[r2SCAN] ThTi2N4 (P212121): calculated least direct gap = 2.17 eV
[HSE06] HfSeS (R-3m): calculated least direct gap = 2.41 eV
[HSE06] MgZn2P2 (P42/nmc): calculated least direct gap = 1.76 eV
[r²SCAN+U] SrFeO2F (P4/mmm): calculated least direct gap = 1.99 eV
[HSE06] Ba2In6Se11 (P1): calculated least direct gap = 2.03 eV
[HSE06] FeAlO3 (R3c): calculated least direct gap = 3.90 eV
[HSE06] CdZn(OH)4 (Pm): calculated least direct gap = 3.85 eV
[HSE06] SrIn2Te2Br2 (P3m1): calculated least direct gap = 1.77 eV
[r²SCAN+U] Sr2NiIrO6 (C2/m): calculated least direct gap = 0.84 eV
[r²SCAN+rVV10] CsSr2Br5 (I4/mcm): calculated least direct gap = 5.07 eV
[HSE06] BaAgSeF (Cmme): calculated least direct gap = 3.00 eV, density = 5.90 g/cm³
[r²SCAN+U+rVV10] CrO(OH) (chromium oxyhydroxide) (Pnma): calculated least direct gap = 2.59 eV
[r²SCAN+rVV10] Fe2Se3S (Pm): calculated least direct gap = 1.28 eV
[HSE06] NiMnS2 (R-3m): calculated least direct gap = 2.30 eV
[HSE06] ilmenite-type ZnSiO3 (R-3): calculated least direct gap = 6.15 eV, density = 5.23 g/cm³, energy above competing phases = 142 meV/atom [experimental value: density 5.253 g/cm³ (ilmenite, X-ray density, powder X-ray diffraction)]
[r²SCAN+rVV10] CuCl2 (copper(II) chloride) (Cc): calculated least direct gap = 0.93 eV
[HSE06] OsSbTe (P21/c): calculated least direct gap = 1.78 eV
[PBE] Na3Y3I2Br10 (P2/m): calculated least direct gap = 3.12 eV
[r²SCAN+rVV10] Tl2MgBr4 (Cmmm): calculated least direct gap = 2.87 eV
[r2SCAN] LiRhGeO4 (Imma): calculated least direct gap = 2.13 eV
[r²SCAN+U] RaMnO3 (P63/mmc): calculated least direct gap = 2.81 eV
[PBE] Ag2MnO3 (C2/m): calculated least direct gap = 0.50 eV
[r2SCAN] Bi2O3 (Pna21): calculated least direct gap = 2.56 eV [experimental value: Bi2O3 (β, tetragonal, P-421c): band gap 2.58 eV]
[HSE06] Cs5CuAs2 (R-3m): calculated least direct gap = 1.88 eV